First-principles data

formula & space group & functional & result & expt. \\
\hline
orthorhombic Ta-Rh compound Ta3Rh5 & Amm2 & PBEsol & shear modulus (Hill average) 100.5 GPa; Young's modulus (Hill average) 267.6 GPa; Poisson's ratio (Hill average) 0.331; longitudinal speed of sound in a polycrystal 5.198 km/s; transverse speed of sound in a polycrystal 2.611 km/s; elastic Debye temperature 354.4 K & - \\
TlAlPAs & Cc & PET-OMat-S (machine-learned potential) & shear modulus (Hill average) 30.84 GPa; Young's modulus (Hill average) 78.30 GPa; Poisson's ratio (Hill average) 0.270; longitudinal speed of sound in a polycrystal 4.231 km/s; transverse speed of sound in a polycrystal 2.376 km/s; elastic Debye temperature 267.0 K & - \\
rhombohedral In2Ga3P3Bi2 & R3m & PET-MAD-S 1.6 (machine-learned potential) & shear modulus (Hill average) 25.31 GPa; Young's modulus (Hill average) 65.70 GPa; elastic constant C11 85.37 GPa; elastic constant C12 33.79 GPa; elastic constant C13 36.18 GPa; elastic constant C33 107.7 GPa & - \\
orthorhombic silver bismuth tin sulfide AgBiSnS4 & Imma & PBEsol & shear modulus (Hill average) 17.71 GPa; Young's modulus (Hill average) 48.61 GPa; Poisson's ratio (Hill average) 0.372; longitudinal speed of sound in a polycrystal 3.944 km/s; transverse speed of sound in a polycrystal 1.780 km/s; elastic Debye temperature 207.4 K & - \\
KN3 & R-3m & PET-OMat-S (machine-learned potential) & shear modulus (Hill average) 4.75 GPa; Young's modulus (Hill average) 13.00 GPa; elastic constant C11 21.56 GPa; elastic constant C12 7.96 GPa; elastic constant C13 14.62 GPa; elastic constant C33 46.63 GPa & - \\
orthorhombic Ca-La-Ru-Cu compound CaLaRuCu & Amm2 & MACE-MPA-0 (machine-learned potential) & shear modulus (Hill average) 13.68 GPa; Young's modulus (Hill average) 37.60 GPa; Poisson's ratio (Hill average) 0.375; longitudinal speed of sound in a polycrystal 3.343 km/s; transverse speed of sound in a polycrystal 1.496 km/s; elastic Debye temperature 175.8 K & - \\
triclinic K2Al2SeS3 & P1 & PET-MAD-S 1.6 (machine-learned potential) & shear modulus (Hill average) 6.44 GPa; Young's modulus (Hill average) 17.12 GPa; highest zone-centre vibration of the computed cell 525.7 cm⁻¹; energy of mixing from KAlS2 and KAlSe2 in the C2 structure -2.132 meV/atom; Poisson's ratio (Hill average) 0.330; longitudinal speed of sound in a polycrystal 3.525 km/s & - \\
hexagonal Li-Mg-Bi compound LiMgBi & P63mc & PET-OMAD-S+D3(BJ) (machine-learned potential) & shear modulus (Hill average) 9.88 GPa; Young's modulus (Hill average) 27.13 GPa; elastic constant C11 57.21 GPa; elastic constant C12 45.43 GPa; elastic constant C13 21.66 GPa; elastic constant C33 42.46 GPa & - \\
rhombohedral cesium rubidium rhodium fluoride CsRb2RhF6 & R-3 & PBEsol & shear modulus (Hill average) 8.03 GPa; Young's modulus (Hill average) 22.11 GPa; elastic constant C11 51.14 GPa; elastic constant C12 29.17 GPa; elastic constant C13 19.14 GPa; elastic constant C33 38.49 GPa & - \\
hexagonal Ti-Fe-Ir-Ga compound Ti3FeIrGa3 & P-6 & SevenNet-l3i5 (machine-learned potential) & shear modulus (Hill average) 24.90 GPa; Young's modulus (Hill average) 69.90 GPa; highest zone-centre vibration of the computed cell 270.6 cm⁻¹; energy of mixing from Ti3Ir2Ga3 and Ti3Fe2Ga3 in the P-62m structure -6.684 meV/atom; Poisson's ratio (Hill average) 0.404; longitudinal speed of sound in a polycrystal 4.287 km/s & - \\
cubic Ag-Zr-Ru-Rh compound AgZrRuRh & F-43m & PET-OMat-S (machine-learned potential) & shear modulus (Hill average) 34.46 GPa; Young's modulus (Hill average) 96.58 GPa; elastic constant C11 172.6 GPa; elastic constant C12 158.4 GPa; elastic constant C44 83.96 GPa; Poisson's ratio (Hill average) 0.401 & - \\
rhombohedral B3GaAlSb5 & R3m & PET-OMAD-S (machine-learned potential) & shear modulus (Hill average) 37.64 GPa; Young's modulus (Hill average) 96.12 GPa; elastic constant C11 119.1 GPa; elastic constant C12 41.20 GPa; elastic constant C13 41.73 GPa; elastic constant C33 165.0 GPa & - \\
tetragonal Ti-Ag-Au compound TiAg2Au & I4/mmm & EAM (force field) & shear modulus (Hill average) 30.36 GPa; Young's modulus (Hill average) 84.21 GPa; elastic constant C11 151.5 GPa; elastic constant C12 129.9 GPa; elastic constant C13 107.5 GPa; elastic constant C33 137.2 GPa & - \\
orthorhombic Hf-Co-Sn compound Hf2CoSn3 & Cmmm & SevenNet-0 (machine-learned potential) & shear modulus (Hill average) 25.05 GPa; Young's modulus (Hill average) 69.38 GPa; Poisson's ratio (Hill average) 0.385; longitudinal speed of sound in a polycrystal 3.815 km/s; transverse speed of sound in a polycrystal 1.650 km/s; elastic Debye temperature 194.5 K & - \\
monoclinic tin silicide SnSi5 & P2/m & PBEsol & shear modulus (Hill average) 47.65 GPa; Young's modulus (Hill average) 119.5 GPa; Poisson's ratio (Hill average) 0.254; Vickers hardness (empirical estimate) 7.196 GPa; longitudinal speed of sound in a polycrystal 6.659 km/s; transverse speed of sound in a polycrystal 3.825 km/s & - \\
monoclinic cesium aluminum sulfide CsAlS2 & C2/c & MACE-MPA-0 (machine-learned potential) & shear modulus (Hill average) 5.66 GPa; Young's modulus (Hill average) 14.90 GPa; Poisson's ratio (Hill average) 0.316; longitudinal speed of sound in a polycrystal 2.705 km/s; transverse speed of sound in a polycrystal 1.403 km/s; elastic Debye temperature 146.7 K & - \\
trigonal HgB2C8N8 & P-3m1 & rVV10 & shear modulus (Hill average) 5.62 GPa; Young's modulus (Hill average) 15.23 GPa; elastic constant C11 28.36 GPa; elastic constant C12 16.47 GPa; elastic constant C13 9.30 GPa; elastic constant C33 31.66 GPa & - \\
orthorhombic indium aluminum nitride InAl4N5 & Imm2 & r2SCAN & shear modulus (Hill average) 112.6 GPa; Young's modulus (Hill average) 283.3 GPa; Poisson's ratio (Hill average) 0.258; Vickers hardness (empirical estimate) 17.01 GPa; longitudinal speed of sound in a polycrystal 8.952 km/s & - \\
Y2ZnPt3 & R-3m & PET-OMat-S (machine-learned potential) & shear modulus (Hill average) 56.04 GPa; Young's modulus (Hill average) 147.5 GPa; elastic constant C11 242.9 GPa; elastic constant C12 75.92 GPa; elastic constant C13 84.04 GPa; elastic constant C33 228.3 GPa & - \\
scheelite-type YVO4 & I41/a & r2SCAN & shear modulus (Hill average) 64.06 GPa; Young's modulus (Hill average) 169.0 GPa; energy relative to the I41/amd structure 21.92 meV/atom; Poisson's ratio (Hill average) 0.319; longitudinal speed of sound in a polycrystal 7.105 km/s & YVO4 (I41/amd): Young's modulus = 133 GPa, Poisson's ratio = 0.33 (single crystal, Nd-doped) \\
rhombohedral zirconium molybdenum vanadium nitride ZrMo4VN6 & R3 & PET-OMat-S (machine-learned potential) & shear modulus (Hill average) 148.4 GPa; Young's modulus (Hill average) 383.2 GPa; elastic constant C11 494.9 GPa; elastic constant C12 219.9 GPa; elastic constant C13 196.7 GPa; elastic constant C33 532.8 GPa & - \\
NiIn2 & Fm-3m & SevenNet-l3i5 (machine-learned potential) & shear modulus (Hill average) 22.14 GPa; Young's modulus (Hill average) 60.59 GPa; elastic constant C11 114.2 GPa; elastic constant C12 57.85 GPa; elastic constant C44 18.82 GPa; Poisson's ratio (Hill average) 0.368 & - \\
ZnHgS2 & I-42d & optB88-vdW & shear modulus (Hill average) 20.93 GPa; Young's modulus (Hill average) 56.37 GPa; elastic constant C11 81.72 GPa; elastic constant C12 53.47 GPa; elastic constant C13 52.33 GPa; elastic constant C33 72.80 GPa & - \\
Cd3Zn2Te5 & R3m & Stillinger-Weber (force field) & shear modulus (Hill average) 20.33 GPa; Young's modulus (Hill average) 53.37 GPa; elastic constant C11 81.56 GPa; elastic constant C12 35.38 GPa; elastic constant C13 30.08 GPa; elastic constant C33 74.03 GPa & - \\